Cu4SrZn8 (space group I4/mmm) | DFT-r2SCAN | quadrupole coupling size (Cu) 10.8 MHz | highest NQR line (Cu) 5.41 MHz
La5Sb2AsN (space group P4/mmm) | r2SCAN+rVV10 | quadrupole coupling size (As) 97.8 MHz | highest NQR line (As) 48.9 MHz | field gradient Vzz (N) 6.26 ×10²¹ V/m² | field gradient's asymmetry (N) 0.00 | quadrupole coupling size (N) 3.09 MHz | highest NQR line (N) 2.32 MHz
MoSb2Sc6 (space group P-62m) | DFT-r2SCAN | quadrupole coupling size (Sb) 0.526 MHz | highest NQR line (Sb) 0.158 MHz
BaIrO4Sr (space group I4mm) | DFT-r2SCAN | quadrupole coupling size (Sr) 10.6 MHz | highest NQR line (Sr) 1.77 MHz